Computed values

At the r2SCAN+rVV10 level, tetragonal CaFe2P2 (space group I4/mmm) shows a volumetric mass density of 4.53 g/cm3, an energy relative to the most stable decomposition products of -36 meV/atom, a cohesive energy of 4.59 eV/atom and a DOS at the Fermi level of 0.10 per eV per atom.
According to r2SCAN0, HfO2 (space group P-43m) (no spin) has a computed direct gap Eg^dir of 7.26 eV and a volumetric mass density of 10.79 g/cm3. Measurements on HfO2 (phase not stated) find a smallest direct gap of 5.9 eV. Measurements on HfO2 (tetragonal, P42/nmc) find a density of 10 g/cm³.
At the r2SCAN meta-GGA level, a neutral N vacancy in Nb4Fe2N (space group Fd-3m) shows a ΔM_tot per vacancy of 0.02 μ_B.
At the r2SCAN+rVV10 level, orthorhombic BaGeN2 (space group Cmce) (NSP calculation) shows a volumetric mass density of 6.01 g/cm3 and a cohesive energy of 4.71 eV/atom.
At the r2SCAN meta-GGA level, cubic Co2AlGe (space group Fm-3m) shows a formation energy per atom of -0.27 eV/atom.
At the r2SCAN+rVV10 level, spinel cadmium aluminum sulfide shows a rigidity modulus of 36 GPa and an elastic modulus of 95 GPa.
At the r2SCAN meta-GGA level, CoTa2O6 (space group P42/mnm) shows a magnetization M of 0.00 μB per atom.
According to r2SCAN meta-GGA, the cubic Pb15ZnTe16(310) surface (space group Im-3m) has a γ_surf of 0.23 J/m^2.